The (100) surface of HfZrN (space group Pmn21) (6.6 Å film) was studied in r²SCAN+SOC (remark: doubtful: it includes the strain energy of another functional's geometry), where its surface energy σ equals 2.42 J/m2.

Si substituting for Sb in AsSbSe3 (space group Pnma) (1 in 8) was studied in optB86b-vdW (remark: doubtful: it includes the strain energy of another functional's geometry), where its energy of substitution equals 0.77 eV.

Antimony replacing tin in α-tin monoxide (space group P4/nmm) (sublattice concentration 1/16) was studied in optB88-vdW (remark: doubtful: it includes the strain energy of another functional's geometry), where its energy of substitution equals 1.28 eV.

Within GGA-PBE, triclinic Sn2Si3C4Ge (space group P1) is found to have a harmonic average of the effective mass of holes over crystal directions of 0.348 m_0 and an energy of mixing ΔE_mix (reference states: Si5C4Ge and Sn5C4Ge, both in space group I-4) of 42.78 meV per atom.

The (001) surface of α-MoSi2 (space group I4/mmm) (7.8 Å film) was studied in SevenNet-l3i5 (machine-learned potential), where its surface energy σ equals 1.66 J/m2.

Within GGA-PBE, orthorhombic TiNb2MoSi8 (space group C222) (remark: doubtful: it includes the strain energy of another functional's geometry) is found to have a formation energy from the elements of -0.50 eV per atom.

rhombohedral Co5Os (space group R32) was studied in PET-OMat-S (machine-learned potential), where its volume per atom equals 11.2 A^3/atom.

Cu3Sn (space group P63/mmc) was studied in GGA-PBEsol, where its density of states within about 0.4 eV of the Fermi energy equals 0.269 states/eV per atom.

tetragonal HfTa2C3(001) surface (space group I4/mmm) (d_slab = 20.2 Å) was studied in r²SCAN, where its density of states within about 0.2 eV of the Fermi energy equals 0.307 states/eV per atom.

Carbon replacing nitrogen in orthorhombic Al3NP2 (space group C222) (sublattice concentration 1/4) was studied in MACE-MPA-0 (machine-learned potential), where its energy of substitution equals 2.42 eV.

The (10-10) surface of NbSiC2 (space group P63mc) (13.7 Å film) was studied in LDA, where its density of states within about 0.2 eV of the Fermi energy equals 0.416 states/eV per atom.

CsTlSnF6 (space group P3m1) was studied in PBE+SOC (remark: doubtful: it includes the strain energy of another functional's geometry), where its formation energy from the elements equals -2.54 eV per atom.

hexagonal KTiPBr2 (space group P-6m2) was studied in r²SCAN, where its density of states within about 0.4 eV of the Fermi energy equals 0.262 states/eV per atom.

A neutral Se-on-Te antisite in Mo2Se3Te (space group P3m1) (24-atom cell, from the pure elements) was studied in r²SCAN+rVV10 (remark: doubtful: it includes the strain energy of another functional's geometry), where its defect formation energy equals -0.86 eV.

Hf2ZrTiO8 (space group P-42m) was studied in GGA-PBE, where its ⟨ε_∞⟩ equals 5.577, its n_avg (long-wavelength limit, mean over directions) equals 2.362 and its birefringence (n_e − n_o) equals 0.000.

Neutral interstitial sulfur in trigonal BeCdZn2S4 (space group P3m1) (32-atom simulation cell, with respect to the elemental phases) was studied in GGA-PBEsol, where its defect formation energy equals 1.40 eV.